Computed values

Compound	Space group	Functional	Remark	Effective mass of electrons [m₀]
hexagonal NaGeP	P63mc	WC	-	0.27
trigonal PbZnTe2	P3m1	MVS	-	0.33
triclinic Cu2HgCl3I	P1	GFN1-xTB (tight binding)	-	0.31
cubic Ba2ScFeO6	Fm-3m	DFT-PBEsol	not the ground state; doubtful: the gap is so narrow that the bands may be inverted	0.71
SrNa2SiS3Se	Cm	DFT (r2SCAN)	-	0.53
rhombohedral Y2Sc3N5	R3m	DFT-PBEsol	-	0.89
tetragonal MgZn2Se3	P-4m2	r2SCAN+D3(BJ)	-	0.16
monoclinic LaIn2SbTe6	Pm	DFT (LDA)	-	0.24
cubic K4AuCl3	Pm-3m	r2SCAN+SOC	doubtful	0.77
triclinic TlCdInI3Br3	P1	DFT (LDA)	doubtful: it relaxed to a cell whose proportions differ from the given one's by over 8%	0.65
orthorhombic Ga6P3As2Sb	Pmm2	HSEsol	-	0.13
hexagonal CaZnOTe	P63mc	DFT (LDA)	-	0.21
monoclinic Al2SeS	Cm	LMBJ	doubtful	0.80
orthorhombic LaCuHfS4	Imma	GAM	-	0.36
monoclinic NaLaTi2O6	C2/m	SCAN	-	1.60
monoclinic Cs3K3Br2ClI3	Cm	DFT (LDA)	-	0.35